DFT results

Formula, Symmetry, System, Functional, Result
CoPt3Si4, Pm, "neutral Pt vacancy (site 2 of 3), 32-atom cell", r2SCAN+rVV10, density of electronic states g(E) within roughly 0.4 eV on either side of the Fermi level 0.227 states/eV per atom
ordered CuHg0.5Zn0.5, "Pmmm, No. 47", "(110) slab, thickness t = 4.3 Å", PET-MAD-S 1.6 (machine-learned potential), surface energy σ 0.91 J/m2
Nb4Zn3Al6Si3, Pmm2, -, DFT (PBEsol), average volume per atom 15.0 Å3/atom
Y2STe2, "Amm2, No. 38", -, optB86b-vdW, average volume per atom 33.4 Å3/atom